{"formula": "C₃H₇N₃O₄S", "sg": "P2₁/c", "xc": "r²SCAN+rVV10 shifted to the HSE06 gap", "direct optical absorption onset E_onset at 1 μm⁻¹ [eV]": 6.42, "calculated blueshift of the absorption onset from the bandgap [eV]": 0.11, "direct optical absorption onset E_onset at 10 μm⁻¹ [eV]": 6.50, "α_direct at λ = 589 nm [per μm]": 0.00, "maximum theoretical PV efficiency for a 0.5-micrometer-thick absorber (direct absorption only) [%]": 0.0}
{"formula": "CaHf(PO₄)₂", "sg": "C2/m", "xc": "r²SCAN shifted to the HSE06 gap", "direct optical absorption onset E_onset at 1 μm⁻¹ [eV]": 6.43, "calculated blueshift of the absorption onset from the bandgap [eV]": 0.21, "direct optical absorption onset E_onset at 10 μm⁻¹ [eV]": 7.25, "α_direct at λ = 589 nm [per μm]": 0.00, "maximum theoretical PV efficiency for a 0.5-micrometer-thick absorber (direct absorption only) [%]": 0.0}
{"formula": "Eu(NH₃)₂Cl₂", "sg": "C2/m", "xc": "r²SCAN+rVV10 shifted to the HSE06 gap", "direct optical absorption onset E_onset at 1 μm⁻¹ [eV]": 3.40, "calculated blueshift of the absorption onset from the bandgap [eV]": 0.57, "direct optical absorption onset E_onset at 10 μm⁻¹ [eV]": 4.28, "α_direct at λ = 589 nm [per μm]": 0.00, "maximum theoretical PV efficiency for a 0.5-micrometer-thick absorber (direct absorption only) [%]": 2.4}
{"formula": "C₇H₁₇Br₂MnNO₄", "sg": "P2₁", "xc": "r²SCAN+rVV10 shifted to the HSE06 gap", "direct optical absorption onset E_onset at 1 μm⁻¹ [eV]": 5.13, "calculated blueshift of the absorption onset from the bandgap [eV]": 0.02, "direct optical absorption onset E_onset at 10 μm⁻¹ [eV]": 6.54, "α_direct at λ = 589 nm [per μm]": 0.00, "maximum theoretical PV efficiency for a 0.5-micrometer-thick absorber (direct absorption only) [%]": 0.0}
{"formula": "In₂PaBr₆", "sg": "P2₁/c", "xc": "r²SCAN+rVV10 shifted to the HSE06 gap", "direct optical absorption onset E_onset at 1 μm⁻¹ [eV]": 4.18, "calculated blueshift of the absorption onset from the bandgap [eV]": 1.00, "direct optical absorption onset E_onset at 10 μm⁻¹ [eV]": 5.37, "α_direct at λ = 589 nm [per μm]": 0.00, "maximum theoretical PV efficiency for a 0.5-micrometer-thick absorber (direct absorption only) [%]": 0.4}
{"formula": "NaNiInCl₆", "sg": "P-31c", "xc": "r²SCAN+U shifted to the HSE06 gap", "direct optical absorption onset E_onset at 1 μm⁻¹ [eV]": 4.88, "calculated blueshift of the absorption onset from the bandgap [eV]": 0.22, "direct optical absorption onset E_onset at 10 μm⁻¹ [eV]": 5.00, "α_direct at λ = 589 nm [per μm]": 0.00, "maximum theoretical PV efficiency for a 0.5-micrometer-thick absorber (direct absorption only) [%]": 0.0}
{"formula": "CH₄N₄O₂", "sg": "Fdd2", "xc": "r²SCAN+rVV10 shifted to the HSE06 gap", "direct optical absorption onset E_onset at 1 μm⁻¹ [eV]": 4.73, "calculated blueshift of the absorption onset from the bandgap [eV]": 0.28, "direct optical absorption onset E_onset at 10 μm⁻¹ [eV]": 4.75, "α_direct at λ = 589 nm [per μm]": 0.00, "maximum theoretical PV efficiency for a 0.5-micrometer-thick absorber (direct absorption only) [%]": 0.0}
{"formula": "TmAc₂ScS₆", "sg": "P2₁/c", "xc": "r²SCAN shifted to the HSE06 gap", "remark": "4f levels left out", "direct optical absorption onset E_onset at 1 μm⁻¹ [eV]": 3.29, "calculated blueshift of the absorption onset from the bandgap [eV]": 0.16, "direct optical absorption onset E_onset at 10 μm⁻¹ [eV]": 3.66, "α_direct at λ = 589 nm [per μm]": 0.00, "maximum theoretical PV efficiency for a 0.5-micrometer-thick absorber (direct absorption only) [%]": 2.4}